First-principles data

Mn17Lu2C3 (R-3m, No. 166) | GGA-PBE | lattice constant a 8.494 Å | lattice constant c 12.49 Å
Rb5Cl4I (P4/mmm), on the lattice of Cs5Cl4I | HSE03 | theoretical smallest direct gap 4.232 eV
In2SeS (P-3m1, No. 164) | LAK | hole mass (harmonic mean over directions) 0.320 m_e
Ni3Fe3CoMn (P-4m2, No. 115) | SevenNet-l3i5 (machine-learned potential) (remark: not the ground state; without LO-TO splitting) | top optical phonon 232 cm-1